DFT results

CaSi7N10 [Pc], electrons by r²SCAN with spin–orbit coupling => Seebeck coefficient at 300 K (doping 1e+18 per cm³) -419 μV/K, Seebeck coefficient at 300 K (doping 1e+19 per cm³) -227 μV/K, Seebeck coefficient at 300 K (doping 1e+20 per cm³) -77 μV/K, Seebeck coefficient at 300 K (doping 1e+21 per cm³) -9 μV/K
Zr2NiRuBi2 [I-42d], n-type conduction by HSE06 with spin–orbit coupling => Seebeck coefficient at 300 K (doping 1e+18 per cm³) -488 μV/K, Seebeck coefficient at 300 K (doping 1e+19 per cm³) -293 μV/K, Seebeck coefficient at 300 K (doping 1e+20 per cm³) -122 μV/K, Seebeck coefficient at 300 K (doping 1e+21 per cm³) -34 μV/K
AgAlGeSe4 [I-4], n-type conduction by HSE06 with spin–orbit coupling => Seebeck coefficient at 300 K (doping 1e+18 per cm³) -442 μV/K, Seebeck coefficient at 300 K (doping 1e+19 per cm³) -249 μV/K, Seebeck coefficient at 300 K (doping 1e+20 per cm³) -92 μV/K, Seebeck coefficient at 300 K (doping 1e+21 per cm³) -44 μV/K
KZn2(BO3)Cl2 [R32], holes by HSE06 with spin–orbit coupling => Seebeck coefficient at 300 K (doping 1e+18 per cm³) 675 μV/K, Seebeck coefficient at 300 K (doping 1e+19 per cm³) 476 μV/K, Seebeck coefficient at 300 K (doping 1e+20 per cm³) 278 μV/K, Seebeck coefficient at 300 K (doping 1e+21 per cm³) 93 μV/K
Ba2InAlO5 [P63/mmc], electrons by HSE06 with spin–orbit coupling => Seebeck coefficient at 300 K (doping 1e+18 per cm³) -392 μV/K, Seebeck coefficient at 300 K (doping 1e+19 per cm³) -204 μV/K, Seebeck coefficient at 300 K (doping 1e+20 per cm³) -65 μV/K
CaZn(AsO4)F [C2/c], hole transport by HSE06 with spin–orbit coupling => Seebeck coefficient at 300 K (doping 1e+18 per cm³) 703 μV/K, Seebeck coefficient at 300 K (doping 1e+19 per cm³) 505 μV/K, Seebeck coefficient at 300 K (doping 1e+20 per cm³) 310 μV/K, Seebeck coefficient at 300 K (doping 1e+21 per cm³) 136 μV/K
La3MgAlS7 [P6_3], hole transport by HSE06 with spin–orbit coupling => Seebeck coefficient at 300 K (doping 1e+18 per cm³) 525 μV/K, Seebeck coefficient at 300 K (doping 1e+19 per cm³) 331 μV/K, Seebeck coefficient at 300 K (doping 1e+20 per cm³) 162 μV/K, Seebeck coefficient at 300 K (doping 1e+21 per cm³) 57 μV/K
silver titanate [C2/c], n-type conduction by HSE06 with spin–orbit coupling => Seebeck coefficient at 300 K (doping 1e+18 per cm³) -524 μV/K, Seebeck coefficient at 300 K (doping 1e+19 per cm³) -328 μV/K, Seebeck coefficient at 300 K (doping 1e+20 per cm³) -153 μV/K, Seebeck coefficient at 300 K (doping 1e+21 per cm³) -37 μV/K
UTiNb2O10 [Fddd], n-type conduction by r²SCAN with spin–orbit coupling (remark: The electrons are so heavy that they may hop rather than move in bands, which the calculation assumes) => Seebeck coefficient at 300 K (doping 1e+18 per cm³) -806 μV/K, Seebeck coefficient at 300 K (doping 1e+19 per cm³) -608 μV/K, Seebeck coefficient at 300 K (doping 1e+20 per cm³) -409 μV/K, Seebeck coefficient at 300 K (doping 1e+21 per cm³) -208 μV/K
2H-AgInO2 [P63/mmc], holes by HSE06 with spin–orbit coupling => Seebeck coefficient at 300 K (doping 1e+18 per cm³) 781 μV/K, Seebeck coefficient at 300 K (doping 1e+19 per cm³) 582 μV/K, Seebeck coefficient at 300 K (doping 1e+20 per cm³) 384 μV/K, Seebeck coefficient at 300 K (doping 1e+21 per cm³) 183 μV/K
Ga4SiO8 [C2/m], holes by HSE06 with spin–orbit coupling (remark: The holes are so heavy that they may hop rather than move in bands, which the calculation assumes) => Seebeck coefficient at 300 K (doping 1e+18 per cm³) 719 μV/K, Seebeck coefficient at 300 K (doping 1e+19 per cm³) 521 μV/K, Seebeck coefficient at 300 K (doping 1e+20 per cm³) 323 μV/K, Seebeck coefficient at 300 K (doping 1e+21 per cm³) 129 μV/K
Ba3TiS5 [I4/mcm], hole transport by r²SCAN with spin–orbit coupling => Seebeck coefficient at 300 K (doping 1e+18 per cm³) 486 μV/K, Seebeck coefficient at 300 K (doping 1e+19 per cm³) 293 μV/K, Seebeck coefficient at 300 K (doping 1e+20 per cm³) 140 μV/K, Seebeck coefficient at 300 K (doping 1e+21 per cm³) 64 μV/K